Crystal; Space group; System; Theory; Result
Ba2HfZrO6; P4/mmm; -; GW (G0W0 from PBE); calculated band gap 4.9 eV
ordered MgS₀.₅Se₀.₅(112̄0) surface; P3m1, no. 156; 10.3 Å film; SCAN; electron affinity 3.0 eV